optB86b-vdW on r2SCAN geometries run on NbC (columbium carbide) in Fm-3m, No. 225, chromium impurity atoms dissolved, rich limits from the elemental reference phases or the onset of spontaneous vacancy formation, neglecting secondary compound phases (remark: the same calculation in r2SCAN missed its lab check; this route is in doubt) finished: activation energy for Nb-vacancy-mediated diffusion at equilibrium under Nb-rich conditions, referenced to the most stable site = 7.92 eV, activation energy for Nb-vacancy-mediated diffusion at equilibrium under C-rich conditions, referenced to the most stable site = 7.79 eV
r2SCAN run on GaSb (gallium(III) antimonide) in F-43m, No. 216, biaxial tension, εxx = εyy, σzz = 0, z ⊥ (111) finished: effective elastic constant of the slowest sound wave at a biaxial strain of 16% = 8.9 GPa
optB88-vdW//rev-vdW-DF2 run on reaction (CH3)2NNH2* → N(CH3)2* + NH2* on Rh(111) precovered with 1.9 (MeCp) per nm², 1.57 nm² surface supercell (remark: the same calculation in rev-vdW-DF2 missed its lab check on clean surfaces' barriers) finished: Ea from the adsorbed reactant = 0.35 eV
PW6B95-D3(BJ) on a saddle from the learned potential OrbMol-v2 run on gas-phase abstraction Mo(PhEt)2 + OH → Mo(cyclo[C(CH2CH2)CHCHCHCHCH])(PhEt) + H2O, PhEt: ethylbenzene (remark: not checked against measurements; DFT didn't confirm this saddle) finished: ΔEel(TS) vs. isolated reactants for the S = 1/2 path = -18.7 kJ mol⁻¹
r2SCAN with a full core hole run on non-crystalline Ga-Zn oxide of metal composition Ga:Zn = 1:2, O atom (neighbours Ga at 1.86 Å (which has 4 O), Zn at 1.97 Å (4 O), Zn at 2.01 Å (4 O), Zn at 2.34 Å (4 O); 1.54 Å from the defect) at an O vacancy (charge +2; the missing O was bonded to 2 Ga and 2 Zn; nearest metals Zn at 1.6 Å, Zn at 2.1 Å, Ga at 2.4 Å, Ga at 2.9 Å and Zn at 3.1 Å), spectrum broadened by 1 eV, photon energies calibrated using the experimental ZnO peak (remark: not checked against measurements; a learned potential made the glass; includes a lasting rearrangement of the glass) finished: maximum cross-section σ_max of the 1st of 3 O K-edge absorption peaks = 1.37 Mb, O K-edge XAS intensity at the top of peak 2 of 3 (as a cross section) = 0.77 Mb, absolute height of the 3rd of 3 oxygen K-edge absorption peaks = 0.52 Mb
a mean-field microkinetic model on optB88-vdW//rev-vdW-DF2 (worse than guessing on published processes) run on thermal ALD of TiSi on Si-terminated TiSi(210) (setting with b < c < a) by sequential exposure to Ti(C6H6)2, SiCl4 and finally H2, doses: 10 Pa for 2 s then 100 Pa for 10 s then 100 Pa for 10 s, with 5 s purges (remark: this model missed its lab check; the model has no sink for the precursor's carbon, so any that stays limits growth; no sign that the precursor is stable; some by-products' volatility is assumed; near this end, the deposit may be partly another silicide or the metal) finished: high-temperature end of the ALD window for a scan from 50 to 400 °C = 400 °C
RPBE//r2SCAN+rVV10 run on Ta(110) whose terrace holds 0.8 Cl atoms per nm², etch step *TaOCl + *Cl → TaOCl2(g) (the Ta is an adatom, and takes Cl from the terrace), surface unit cell of 1.23 nm² (remark: not checked against measurements; the open-shell product is less sure) finished: ΔE to the separated products = 3.69 eV, desorption energy of the gaseous reaction product = 2.80 eV, product desorption energy from the most stable adsorption geometry found = 3.40 eV
r2SCAN+rVV10 run on substrate-free MoS2 monolayer with sulfur vacancies on 1/16 of its top-face S sites and adsorbed AsH3, not dissociated, surface concentration 0.72E14 cm-2 finished: slab deformation energy = 0.00 eV, E_def(adsorbate) = 0.00 eV, ΔE_int of the deformed adsorbate and slab = -0.24 eV, nonlocal dispersion contribution to the adsorption energy = -0.17 eV, change in zero-point energy upon adsorption = 0.01 eV, maximum harmonic frequency of the adsorbate = 2196 1/cm
HSE06 run on alpha-quartz silicon(IV) oxide in P3221, No. 154, Hf-As pair (Hf_Si–As_Si), charge 0, spin 1/2, about C1 symmetry, nucleus: As with 4 O at 1.72 to 1.86 Å, part of the defect and with the most spin (remark: this charge is never the stable one; the isotropic part lacks core polarization; in a test radical the isotropic part was over 25% off the all-electron value) finished: principal HFCC A(⁷⁵As), smallest in magnitude = 3904 MHz, intermediate-magnitude principal value of the ⁷⁵As hyperfine tensor = 3942 MHz, ⁷⁵As A-tensor principal value A3 (ordered by increasing magnitude) = 4238 MHz
PBEsol run on diffusion of the pair of substitutional O and a vacancy on N sites along the (10-13) twin boundary in WC-type TaN (remark: not checked against measurements) finished: migration barrier Em, [1-210] direction = 2.70 eV, migration barrier Em, [30-3-2] direction = 5.38 eV, lowest activation energy for migration along the boundary minus that in the bulk = -0.96 eV, migration barrier in the easiest direction minus the bulk's, plus the segregation energy = -4.92 eV
PBEsol run on supported Pd_6 cluster on W(110) with a half-monolayer (2×1) adlayer of O in 3-fold hollows, non-reacted adsorption configuration (remark: the same calculation in r2SCAN+rVV10 missed its lab check; a larger cell may hold a lower, longer shape; the flat form isn't level) finished: energy of the heaped or upright form relative to the flat-lying form = 1.21 eV
r2SCAN run on hexagonal La2O3 in P-3m1, Sr on La's site next to a vacancy of O, charge +1, on the O site with 4 La at 2.37 to 2.45 Å, atom: O with 5 La at 2.63 to 2.78 Å and 1 Sr at 2.68 Å, 2.7 Å from the defect finished: ground-state partial charge on oxygen from Bader analysis = -1.44 e, Bader charge difference Δq of O (defective minus pristine crystal) = 0.00 e
HSE06+rVV10 on r2SCAN+rVV10 geometries run on one Re atom on free-standing monolayer 1H-WSe2 with O in place of one Se of the upper face (remark: not checked against measurements; leaving the opening costs more; a lower state that displaces an atom of the sheet isn't counted) finished: activation energy for penetration of the sheet from its lowest-energy site = 1.17 eV
LC-ωPBE-D3(BJ)/SMD//B3LYP-D4 run on the aqueous cleavage of the Si-N bond of SiF3-NH2 (a cluster model of silicon nitride) by F⁻, 3 further explicit waters, etchant at 1 mol/L, associative path (remark: this method missed its lab check; the change with temperature is unreliable; ωB97M-V's Si-N barriers are far below those from measured etch rates) finished: log10(k_Eyring/s⁻¹) per bond at 80 °C with 1 mol/L etchant = 6.4
LAK on r2SCAN geometries run on amorphous multicomponent oxide with In, Ga and Zn cations in a mole ratio of 3:1:1, O atom (bonded to 2 In, 1 Ga and 1 Zn; 3.23 Å from the defect) at an O vacancy with one H 2.9 Å away (charge -1; as H on metal; the missing O was bonded to 2 In, 1 Ga and 1 Zn; the metals nearest to the vacant site are Ga at 1.4 Å, In at 2.0 Å, In at 2.2 Å, Zn at 2.4 Å and Ga at 3.2 Å) (remark: such values missed their lab check; a learned potential made the glass; the structure isn't a minimum in HSE06; it may ionize in a larger cell; metals trap two of the electrons, and in HSE06 such forms are almost never as stable as charge +1) finished: C_Q (e²qQ/h) of ¹⁷O = 3.05 MHz
r2SCAN run on Ti-doped InGaZnO4 (R3m, 25% of Zn sites substituted, 3.1×10²¹ cm⁻³), crystal with separate Ga and Zn layers, neutral dopants in a periodic supercell, undoped r2SCAN lattice parameters, Cs site symmetry, without SOC (remark: not checked against measurements; another form is close in energy, and other methods may prefer it; the valence band edge is ill-defined) finished: doping-induced energy shift of the lowest VBM sublevel, majority spin = -2.058 eV, spectral weight w of the lowest-lying sublevel of the majority-spin valence-band edge = 8 %, shift due to doping of the second-lowest majority-spin level arising from the splitting of the valence band maximum (VBM) = -1.013 eV, spectral weight of the 2nd-lowest sublevel of the split VB edge for majority spin = 15 %, shift on doping of the third level from the bottom of the split valence band edge, spin majority = -0.848 eV, spectral weight of the third-lowest level into which the valence band edge splits, majority spin = 10 %
r2SCAN run on amorphous In-Ga-Zn oxide (In:Ga:Zn = 1:1:4), O atom (bonded to 1 In, 1 Ga and 1 Zn; to 1 In, 1 Ga and 2 Zn without the defect; 1.84 Å from the defect) at interstitial H (charge +1; as a hydroxyl; nearest metals Zn at 2.4 Å, Ga at 2.4 Å, Zn at 2.6 Å, In at 2.7 Å and Ga at 3.3 Å) (remark: such values missed their lab check; a learned potential made the glass; includes a lasting rearrangement of the glass) finished: C_Q (e²qQ/h) of ¹⁷O = 2.46 MHz, asymmetry ηQ of the quadrupole coupling tensor = 0.65
rev-vdW-DF2//r2SCAN+rVV10 run on fluorinated bixbyite Y2O3(111) with 3.1 F/nm², reaction Y* + 3 F* + 3 HI(g) → Y vacancy + YI3(g) + 3 HF(g) at a top Y atom (originally bonded to 3 O and 3 F), surface unit cell of 1.94 nm² (remark: r2SCAN+rVV10 missed its lab check on which materials etch) finished: overall reaction energy, normalized per atom removed = 8.40 eV
PBEsol run on diffusion of the pair of substitutional Ti and a vacancy on Ni sites along the (110) twin boundary in MnP-type NiSi (remark: not checked against measurements) finished: energy change on moving the defect from bulk NiSi to the boundary (negative if energetically favourable) = -1.25 eV
PBE0-D3(BJ)//ωB97X-D3(BJ) run on gas-phase dissociative ionization e⁻ + AsH(NEtMe)2 → AsH(NEtMe) + NEtMe⁺ (rearranged) + 2 e⁻ (remark: not checked against measurements) finished: thermochemical threshold at 0 K = 7.43 eV
r2SCAN+rVV10 run on Ge(111):H with one H per top Ge, etch step (*Ge)GeI3 + I2(g) → *GeI + GeI4(g) (I2 breaking the last Ge-Ge back bond; once the site has reacted with 2 HI), surface unit cell of 1.25 nm² finished: zero-point energy contribution to the adsorption energy prior to reaction = 0.01 eV, ZPE(separated products) − ZPE(separated reactants) = 0.01 eV
r2SCAN run on wurtzite GaN in P63mc, P on N's site next to a vacancy of Ga, charge -3, atom: P with 3 Ga at 2.23 to 2.24 Å, part of the defect finished: ground-state partial charge on phosphorus from Bader analysis = -0.80 e
HISS + transition-state theory with a kT/h prefactor run on undercoordinated C atom with three Si neighbours near the interface of 4H-SiC/SiO2 on the polar faces of the 4H-SiC, 0.8 Å into the 4H-SiC from interface 2, the C face, (000-1), of 4H-SiC against SiO2, total charge 0, reaction: C-H + HCl → C-Cl + H2 (remark: one path at one site in one model; the reactants have a lower arrangement; not checked against measurements) finished: log10 of the ZPE-corrected forward rate constant in s⁻¹ at 125 °C = -65.7, log10 of the ZPE-corrected forward rate constant in s⁻¹ at 400 °C = -33.4
DD-RSH-CAM run on Bi3SbTe6 in R-3m, No. 166, interstitial Ag atom, ordered phase of the alloy finished: r_min(Ag–Te), charge state q = +1 = 2.94 Å